First-principles data

We ran r2SCAN molecular dynamics on the recoil ejection of Cl from the surface of (110) surface of aluminum, initially bare, with 2.2 chlorine atoms added per square nanometer (primary knock-on atom Cl in the topmost position, 1 Cl–Al bond to the slab, directed along the normal toward vacuum, 0.90 nm² cell, 0 K) (remark: this method missed its lab check on differences between elements' cohesive energies; from the kinematics of one elastic head-on hit from behind, so not a sputtering threshold) and found that its minimum He ion energy needed to transfer the threshold recoil energy is 13.7 eV, its minimum Ne ion energy needed to transfer the threshold recoil energy is 5.41 eV, its minimum Ar ion energy needed to transfer the threshold recoil energy is 5.02 eV, its minimum Kr ion energy needed to transfer the threshold recoil energy is 5.99 eV, its minimum Xe ion energy needed to transfer the threshold recoil energy is 7.47 eV and its incident e⁻ energy at the onset of ejection by direct momentum transfer is 75.3 keV.
When the recoil ejection of B from the surface of freestanding monolayer h-BN (kicked atom B, the highest in the slab, with 3 B-N bonds to the surface, launched at 50° to the outward surface normal, azimuth random among open directions, cell area 4.06 nm², 0 K) is calculated with r2SCAN molecular dynamics (remark: it probably has to squeeze past another atom; from the kinematics of one elastic head-on hit from behind, so not a sputtering threshold), the minimum He ion energy needed to transfer the threshold recoil energy is 25.3 eV, the minimum Ne ion energy needed to transfer the threshold recoil energy is 21.9 eV, the minimum Ar ion energy needed to transfer the threshold recoil energy is 29.7 eV, the minimum Kr ion energy needed to transfer the threshold recoil energy is 49.2 eV, the minimum Xe ion energy needed to transfer the threshold recoil energy is 70.9 eV and the incident e⁻ energy at the onset of ejection by direct momentum transfer is 90.2 keV.